Formula & Space group & Case & Functional & Remark & Result \\
\hline
polar Pca2_1 Hf$_{0.5}$Zr$_{0.5}$O$_{2}$(111) slab between the (0001) faces of two ruthenium electrodes shorted together & - & 6 cation planes thick, ordered alloy, hcp Ru strained to fit the film, abrupt single-domain model, polarization counted from cubic fluorite, with Zn in place of all the outermost cations and 1 O removed for each outermost cation at its top interface, polarized toward the top interface & RPBE on r²SCAN+rVV10 geometries & not checked against measurements & change in the top electron barrier on going from the stoichiometric to the off-stoichiometric interface 0.57 eV \\
m-HfO$_{2}$ & - & Hf-site Si adjacent to Hf-site Ti, in its lowest form at each charge & HSE06 & not checked against measurements & P$_{min}$ (q = 0), lowest principal value of the elastic dipole tensor P$_{ij}$ (P > 0 for expansion) -22.9 eV; middle principal value of the elastic dipole tensor P$_{ij}$ at q = 0 (positive = expands the crystal) -3.6 eV; largest eigenvalue of the defect force-dipole tensor at charge 0 (positive when the defect expands the lattice) 0.3 eV \\
reaction Mo((CH$_{3}$)$_{3}$CN)2(N(CH$_{3}$)$_{2}$)2* → Mo((CH$_{3}$)$_{3}$CN)2(CH$_{3}$NCH$_{2}$)(N(CH$_{3}$)$_{2}$)* + H* on Mo(321) precovered with 5.4 CH$_{3}$ per nm² & - & 1.67 nm² cell & harmonic transition-state theory on rev-vdW-DF2 & this method missed its lab check on clean surfaces' barriers; the layer rearranges into a higher form than its reference, and a lower one may exist; an adsorbed state may be short-lived; the barrier may be far too high, as the path may not begin at the reactant's lowest pose; the search may have missed a lower arrangement of the layer; may be too fast, as any rise to the separated fragments isn't counted & 200 °C forward rate constant, log10(k/s⁻¹) 2.1; 300 °C forward rate constant, log10(k/s⁻¹) 3.9; 400 °C forward rate constant, log10(k/s⁻¹) 5.3 \\
the reaction Ir(CH2CHCH2)(CO)3* → Ir(CO)3* + CH2CHCH2* on Ir(211) precovered with 7.7 O per nm² & - & 1.82 nm² cell & harmonic transition-state theory on rev-vdW-DF2 & this method missed its lab check on clean surfaces' barriers; an adsorbed state may be short-lived; it may split as it lands; the barrier may be too high, as the path starts above the reactants' lowest state; a lower path may have been missed; may be too fast, as any rise to the separated fragments isn't counted & 200 °C forward rate constant, log10(k/s⁻¹) 2.8; 300 °C forward rate constant, log10(k/s⁻¹) 4.5; 400 °C forward rate constant, log10(k/s⁻¹) 5.7 \\
hexagonal GaN & - & Ga-site B adjacent to Ga-site Mn, charge -1, spin 5/2, about C1 symmetry, nucleus: Ga with 4 N at 1.90 to 1.96 Å, 3.24 Å from the atom with the most spin & HSE06 & - & e²qQ/h for ⁶⁹Ga -13.1 MHz; asymmetry parameter η 0.23; Voronoi spin population of the atom 0.009 electrons; l = 0 projected spin population in the atom's PAW sphere 0.002 electrons; net p-electron spin within the atom's projector augmented-wave sphere 0.003 electrons; N$_{d}$↑ − N$_{d}$↓ in the atom's PAW sphere 0.002 electrons \\
isolated Sb atom adsorbed on a bare, distorted cubic TaN(100) slab & - & - & transition-state theory on RPBE with rev-vdW-DF2's prefactor & the same calculation in r2SCAN+rVV10 missed its lab check on barriers; the saddle is unconfirmed; a soft, vacancy-free slab, unlike the real crystal & hopping rate per path in the easiest direction at 25 °C 2.9e+07 s⁻¹; hopping rate per path in the easiest direction at 100 °C 2.5e+08 s⁻¹; hopping rate per path in the easiest direction at 250 °C 2.9e+09 s⁻¹; hopping rate per path in the easiest direction at 400 °C 1.1e+10 s⁻¹ \\
alpha-quartz SiO2 & P3221 & Al on Si's site next to interstitial K, charge 0, atom: Al with 4 O at 1.70 to 1.77 Å, part of the defect & r²SCAN & - & Al Bader charge q (ground state) 2.50 e \\
the reaction RuCl2(CO)3* + Si* → RuCl(CO)3* + SiCl* on Ru(0001) & - & - & harmonic transition-state theory on r²SCAN+rVV10//rev-vdW-DF2 & the same calculation in rev-vdW-DF2 missed its lab check on barriers; a ligand is bound by another atom than usual; only an estimate, as no saddle converged; further bonds break past the saddle & log10 of the site-normalized backward rate constant in s⁻¹ at unit coverages, 300 °C 3.2 \\
the aqueous equilibrium [Pt(OH)4(H2O)2] + C3H4N2 ⇌ [Pt(C3H4N2)(OH)4(H2O)] + H2O & - & ligand, in any protonation state: pyrazole & LC-ωPBE-D3(BJ)/SMD//B3LYP-D4 with no outer waters & not checked against measurements, and ωB97M-V/SMD's mean absolute error on binding constants is 9.3 log units & log10 equilibrium constant (25 °C) 11.1 \\
amorphous Ga$_{2}$O$_{3}$ & - & Ga atom (bonded to 5 O; 3.69 Å from the defect) at an O vacancy (charge 0; the missing O was bonded to 3 Ga; nearest metals Ga at 1.6 Å, Ga at 1.8 Å, Ga at 2.1 Å, Ga at 3.1 Å and Ga at 3.3 Å) & LAK on r²SCAN geometries & such values missed their lab check; a learned potential made the glass; the sign means little, as η is near 1 & gallium-71 quadrupolar coupling C_Q 17.1 MHz \\
NH$_{2}$/H-terminated AlN(10$\bar{1}$0) (one NH$_{2}$ on each surface Al, one H on each surface N) & - & band of the wag of NH2 bonded to Al and Hf (mixed with the bend of NH bonded to three Al; one mode per cell) at the reacting site after the step N-H* + N-Hf(NH2)3* → (N)2Hf(NH2)2* + NH3 (earlier: HfCl4 binds at N-H and loses Cl as HCl, then NH3 replaces the grafted group's Cl with NH2, releasing HCl (three times)), 0.9 nm² cell & r²SCAN+rVV10 & the product may have lower forms & relative contribution of the named vibration to the band 74 % \\
wurtzite GaN with Zn on 8.33% of the cation sites and Hf on 8.33% of the cation sites & - & (0001) film at -2% biaxial strain, one quasi-random Ga40Zn4Hf4N48 cell, lowest unconstrained path found for polarization reversal in 48 formula units & r²SCAN+rVV10 & not checked against measurements & polarisation switching barrier 116.2 meV per formula unit \\
amorphous indium gallium zinc oxide with an atomic ratio of In:Ga:Zn = 3:2:1 & - & O atom (bonded to 1 In and 2 Ga at 1.86 to 2.23 Å), defect-free, quenched sample 4 & r²SCAN with semicore states & such values missed their lab check; a learned potential made the glass; the sign means little, as η is near 1 & ¹⁷O quadrupole coupling constant (C_Q) -4.05 MHz \\
the aqueous cleavage of the Sc-O bond of Sc(OH)F(H2O)-OSc(OH)2(H2O) (a cluster model of Sc2O3) by H3PO4 & - & 3 further explicit waters, etchant at 1 mol/L, a path on which the metal first binds the new group & ωB97M-V/SMD//B3LYP-D4 & this method missed its lab check; includes the metal's uptake of water; the metal may hold too few waters; forms with a further bridge, which can be much lower, were left out & Gibbs free energy of association of the separated reactants into the reactant complex at 25 °C -123.1 kJ mol⁻¹; Gibbs free energy of the first transition state (Sc-O bond formation) relative to the separated reactants at 25 °C -114.0 kJ mol⁻¹; free energy of intermediate 1 (bond not yet cleaved, new ligand other than water bound to the metal) at 25 °C with respect to the separated reactants -163.2 kJ mol⁻¹; ΔG‡(TS2) with respect to the separated reactants for Sc–O bond formation at 25 °C -135.6 kJ mol⁻¹; Gibbs free energy of the second intermediate (bond intact, new non-water ligand on the metal) relative to the separated reactants at 25 °C -159.1 kJ mol⁻¹ \\
the gas-phase protolysis AlH(CH3)2 + PH3 → AlH(CH3)(PH2) + CH4 & - & - & transition-state theory with Eckart tunneling on PW6B95-D3(BJ)//ωB97X-D3(BJ) & the same calculation in ωB97M-V missed its lab check on rates & log10 of the high-pressure-limit rate constant (cm³ molecule⁻¹ s⁻¹) at 100 °C -24.6; log10 of the high-pressure-limit rate constant (cm³ molecule⁻¹ s⁻¹) at 200 °C -22.3; log10 of the high-pressure-limit rate constant (cm³ molecule⁻¹ s⁻¹) at 300 °C -20.7; log10 of the high-pressure-limit rate constant (cm³ molecule⁻¹ s⁻¹) at 400 °C -19.5 \\
isolated slab of 6 cation layers cut parallel to the (100) plane of β-Ga$_{2}$O$_{3}$ (space group C2/m) & - & indexed on a 12.2 × 3.0 × 5.8 Å cell, 2×1 cell, bare, doped with 2 Zn for Ga and 1 O vacancy per 35 Å² cell, dopants in the second cation layer & r²SCAN+rVV10 & not checked against measurements & solution energy (taking up wurtzite ZnO and giving off β-Ga2O3) 0.867 eV per Zn; doping-induced change in the vacuum level difference (dopant-side surface minus opposite surface) -0.09 eV \\
reaction Rh(C2H4)2(acac)* → Rh(CH3C(O)CHC(CH2)O)(C2H4)2* + H* on Rh(211) precovered with 1.7 acac per nm² & - & 1.78 nm² cell, acac: acetylacetonate & optB88-vdW//rev-vdW-DF2 & the same calculation in rev-vdW-DF2 missed its lab check on clean surfaces' barriers; any barrier to entering the layer is left out & apparent activation barrier, referenced to the gas-phase reactant -0.79 eV \\
Si$_{3}$N$_{4}$ & P31c & α-Si3N4-type structure, in tension along [0001], other stresses relaxed & RPBE & - & true stress in tension at 1% strain 3.73 GPa; true stress in tension at 2.5% strain 9.06 GPa; true stress in tension at 5% strain 17.5 GPa; true stress in tension at 7.5% strain 25.1 GPa; true stress in tension at 10% strain 31.8 GPa; true stress in tension at 12.5% strain 37.7 GPa \\
C$_{2}$H$_{6}$* dissociation to 2 CH$_{3}$* on the Al termination of Ni$_{2}$Al$_{3}$(10$\bar{1}$1) & - & - & optB88-vdW//rev-vdW-DF2 & not checked against measurements & reaction energy E$_{rxn}$, non-interacting separate adsorbates -0.91 eV \\
clean Cu(111) + 9.1 O/nm² & - & recoil ejection of O from the surface, kick along the outward normal to the O atom, which has 3 O-Cu bonds to the surface and is outermost, 0.66 nm² cell at 0 K, one trajectory after a recoil of 6.88 eV & r²SCAN molecular dynamics & - & kinetic energy of O along the surface normal at t = 6.1 fs 5.49 eV; kinetic energy of O along the surface normal at t = 13.59 fs 2.88 eV; kinetic energy of O along the surface normal at t = 24.32 fs 1.47 eV; kinetic energy of O along the surface normal at t = 35.96 fs 0.95 eV; kinetic energy of O along the surface normal at t = 53.2 fs 0.62 eV \\
H interstitial in amorphous In-Mg-O (In:Mg = 5:1) & - & 145-atom sample no. 1 & HSE06 (relaxed in HSE06) & a learned potential made the glass; not checked against measurements; the RPA puts such levels lower in energy & depth of the (+1/-1) level below the conduction band edge with each charge state at its most stable site and only the hydride counted at -1 -1.16 eV; depth of the thermodynamic transition level ε(+1/-1) below the CBM, using the most stable site for each charge -0.79 eV \\
SiCN etching by aqueous HF$_{2}$⁻ plus NH$_{4}$⁺ (cluster Si(CH$_{3}$)$_{3}$-NHSiH$_{3}$, Si-N bond broken) & - & 3 further explicit waters, etchant at 1 mol/L, its parts already together, direct path with no adduct & r²SCAN-D4/SMD//B3LYP-D4 & this method missed its lab check; the change with temperature is unreliable; ωB97M-V's Si-N barriers are far below those from measured etch rates & log₁₀(k$_{TST}$/s⁻¹) per bond (80 °C, [preassociated etchant] = 1 M) 2.2 \\
gas-phase dissociative electron attachment e⁻ + CoCp(chd) → Co(chd)⁻ + Cp & - & chd: 1,3-cyclohexadiene & ωB97M-V//ωB97X-D3(BJ) & not checked against measurements; the double hybrid and the other functionals disagree; a ground state's spin is unsure & thermodynamic threshold energy at 0 K 3.70 eV \\
O_i point defect near the interface of a-HfO$_{2}$ on a-InGaZnO$_{4}$ & - & 1.6 Å into the amorphous InGaZnO4 from interface 1, bonded to 1 In + 1 O + 1 Zn at charge 0, bonded to 1 Hf + 1 In + 1 Zn at charge -2 & r²SCAN & one site in one model; a metastable level in HSE06; the glass itself may hold the carrier; includes a wider rearrangement of the stack; not converged with the cell's size; the same calculation in HSE06 missed its lab check & (-1/-2) charge transition level above the VBM of amorphous InGaZnO$_{4}$ 0.62 eV \\